First-principles data

GdKPo<sub>2</sub> (R-3m) by r²SCAN+rVV10 → Gd spin moment magnitude (with SOC) 7.01 μB
HfRuTi (Imma) by r2SCAN meta-GGA → d<sub>NN</sub>(Ti–Ru) 2.59 Å, d<sub>NN</sub>(Hf–Ru) 2.89 Å
F<sub>6</sub>HgKTl (P312) by r2SCAN meta-GGA → hole effective mass in the ab plane 12 m0, hole effective mass along [001] 31 m0
Bi<sub>3</sub>In<sub>4</sub> (R-3) by r²SCAN+rVV10 → elastic shear modulus 8.2 GPa, tensile modulus 23.2 GPa, ν 0.41, mass density 8.71 g/cc, bulk modulus of elasticity 39.9 GPa, elastic anisotropy index Aᵁ 1.7
Au<sub>7</sub>Ba<sub>2</sub>Ge (P-4m2) by r2SCAN meta-GGA → electric field gradient V<sub>zz</sub> at Ba 1.93 ×10²¹ V/m², EFG asymmetry parameter η at the Ba site 0.27, size of the Ba NMR quadrupolar coupling C<sub>Q</sub> 11.0 MHz, maximum barium nuclear quadrupole resonance (NQR) frequency 5.58 MHz, electric field gradient V<sub>zz</sub> at Ge -4.45 ×10²¹ V/m², EFG asymmetry parameter η at the Ge site 0.00
Ca<sub>2</sub>Mg<sub>2</sub>Zn (C2/c) by r2SCAN meta-GGA → electric field gradient V<sub>zz</sub> at Ca 0.56 ×10²¹ V/m², EFG asymmetry parameter η at the Ca site 0.56, size of the Ca NMR quadrupolar coupling C<sub>Q</sub> 0.557 MHz, maximum calcium nuclear quadrupole resonance (NQR) frequency 0.116 MHz, electric field gradient V<sub>zz</sub> at Mg 0.70 ×10²¹ V/m², EFG asymmetry parameter η at the Mg site 0.76
Ge<sub>4</sub>In<sub>2</sub>Ir<sub>4</sub>Sr (I-42m) by r2SCAN meta-GGA → linear pressure coefficient of E<sub>g</sub> 5.8 meV/GPa, theoretical volumetric deformation potential of the energy gap -0.84 eV, theoretical rate of change of the minimum vertical gap with the natural logarithm of volume -0.75 eV, bulk modulus of elasticity 145 GPa
Ti2Ni9Rh (P4/mmm) by r2SCAN meta-GGA → Ti 3d partial density of states at the Fermi level per eV per Ti atom 0.32, Ni 3d partial density of states at the Fermi level per eV per Ni atom 0.65, Rh 4d partial density of states at the Fermi level per eV per Rh atom 1.53